DFT results

Q: What does r²SCAN+rVV10 give for the reaction [I]* + HfCl4 → Cl* + [I]HfCl3* at a full inhibitor layer of iodoethane (bound by EtI → C2H4* + I* + ½ H2; 2.7 per nm²), less one molecule per cell, on bare W(110) (1.48 nm² cell) (remark: the reference layer relaxed to a lower form)?
A: The Bader charge of the reacting W atom at the transition state is -0.32 e, the Bader charge of the reacting I atom at the transition state is -0.41 e, the Bader charge of the reacting Hf atom at the transition state is 2.05 e and the Bader charge of the reacting Cl atom at the transition state is -0.68 e.